DFT results

Si₂H₆* dissociation to 2 SiH₃* on the Si termination of Mo₃Si(110) by harmonic transition-state theory on r2SCAN+rVV10//rev-vdW-DF2 (remark: the same calculation in rev-vdW-DF2 missed its lab check on barriers; an adsorbate has partly split; an earlier saddle may be higher) => log10 k_fwd (s⁻¹) at 200 °C 11.2, log10 k_fwd (s⁻¹) at 300 °C 11.5, log10 k_fwd (s⁻¹) at 400 °C 11.6
CH₃O_ad → HCHO_ad + H_ad on IrSi (011) (Si-terminated, axes b < a < c) by harmonic transition-state theory on rev-vdW-DF2 (remark: this method missed its lab check on barriers) => log10 k_fwd (s⁻¹) at 200 °C -0.1, log10 k_fwd (s⁻¹) at 300 °C 1.9, log10 k_fwd (s⁻¹) at 400 °C 3.4, log10 of the backward rate constant in site⁻¹ s⁻¹ at 300 °C and unit coverages 5.3
the reaction Mo(C6H6)2* + O* → Mo(C6H6)* + cyclo[CH(O)CHCHCHCHCH]* on Mo(321) by harmonic transition-state theory on RPBE//rev-vdW-DF2 (remark: a much lower path may exist; only an estimate, as no saddle converged) => log10 of the forward reaction rate per site in s⁻¹ at unit coverages and 200 °C -11.1, log10 of the forward reaction rate per site in s⁻¹ at unit coverages and 300 °C -6.9, log10 of the forward reaction rate per site in s⁻¹ at unit coverages and 400 °C -3.9, log10 of the backward rate constant in site⁻¹ s⁻¹ at 300 °C and unit coverages -2.8
Cl atom transfer from adsorbed RuCl₄ to the Al-terminated RuAl(100) surface, leaving RuCl₃* by harmonic transition-state theory on optB88-vdW//rev-vdW-DF2 (remark: the same calculation in rev-vdW-DF2 missed its lab check on barriers) => log10 k_fwd (s⁻¹) at 200 °C 8.2, log10 k_fwd (s⁻¹) at 300 °C 9.1, log10 k_fwd (s⁻¹) at 400 °C 9.7, log10 of the probability of reaction per surface impingement from the gas at 300 °C 0.0
H atom transfer from adsorbed CH₂N to the Al-terminated Al₃Ti(110) surface, leaving HCN* by harmonic transition-state theory on r2SCAN+rVV10//rev-vdW-DF2 (remark: the same calculation in rev-vdW-DF2 missed its lab check on barriers) => log10 k_fwd (s⁻¹) at 200 °C 1.0, log10 k_fwd (s⁻¹) at 300 °C 3.1, log10 k_fwd (s⁻¹) at 400 °C 4.5, log10 of the backward rate constant in site⁻¹ s⁻¹ at 300 °C and unit coverages 8.5
reaction Ru(Me-amd)* + H* → Ru* + HMe-amd* on Ru(10-15), HMe-amd: N,N'-dimethylacetamidine, Me-amd: N,N'-dimethylacetamidinate by harmonic transition-state theory on rev-vdW-DF2 (remark: this method missed its lab check on barriers; the saddle is only one stage's, and another may be higher; DFT didn't follow the whole path) => log10 of the forward reaction rate per site in s⁻¹ at unit coverages and 200 °C -4.6, log10 of the forward reaction rate per site in s⁻¹ at unit coverages and 300 °C -1.8, log10 of the forward reaction rate per site in s⁻¹ at unit coverages and 400 °C 0.2, log10 of the backward rate constant in site⁻¹ s⁻¹ at 300 °C and unit coverages 2.7
the reaction cyclo[CH2CH2CHCHCH]* → CpH* + H* on Si-terminated CoSi2(111) by harmonic transition-state theory on RPBE//rev-vdW-DF2 => log10 k_fwd (s⁻¹) at 200 °C 8.4, log10 k_fwd (s⁻¹) at 300 °C 9.4, log10 k_fwd (s⁻¹) at 400 °C 10.1, log10 of the backward rate constant in site⁻¹ s⁻¹ at 300 °C and unit coverages 11.3
reaction TiCpCl* → Ti(Cp)* + Cl* on Si-terminated TiSi(210) (axes b < c < a) by harmonic transition-state theory on rev-vdW-DF2 (remark: this method missed its lab check on barriers) => log10 k_fwd (s⁻¹) at 200 °C 3.0, log10 k_fwd (s⁻¹) at 300 °C 4.9, log10 k_fwd (s⁻¹) at 400 °C 6.2, log10 of the backward rate constant in site⁻¹ s⁻¹ at 300 °C and unit coverages 12.6